DFT results

## dangling bond on a Ga atom back-bonded to two As and one O, near the interface between Al2O3 and GaAs(001) terminated by Ga, 0.8 Å into the GaAs from interface 1, the upper cation-terminated (001) face of GaAs against Al2O3, total charge 0, reaction: among the atoms of Ga• + HF, a step that breaks As-Ga, Al-O and F-H and forms Al-F
LC-ωPBE results
remark: one path at one site in one model; a more direct path may be much lower; an end point may not be fully relaxed; not checked against measurements
apparent reaction barrier measured from the isolated neutral dangling bond and gaseous HF: 0.15 eV

## Ga dangling bond backed by two As atoms and one O atom near the Al2O3 interface with the cation-terminated (001) face of In0.5Ga0.5As, 0.5 Å into the In0.5Ga0.5As from interface 1, the upper cation-terminated (001) face of In0.5Ga0.5As against Al2O3, total charge 0, reaction: Ga• + HF → Ga-F + H
r2SCAN+rVV10 results
remark: one path at one site in one model; the released atom ends up bonded, not free; an end point may not be fully relaxed; more than one step, with one saddle converged; not checked against measurements
apparent reaction barrier measured from the isolated neutral dangling bond and gaseous HF: 0.03 eV